DFT results

r²SCAN run on BaCa2ScTi2O9 (space group P-3m1) (remark: doubtful: the cell and its end members may not have kept one structure) finished: enthalpy of mixing ΔH_mix from the P-3m1 end members Ba3ScTi2O9 and Ca3ScTi2O9 = 12.17 meV/atom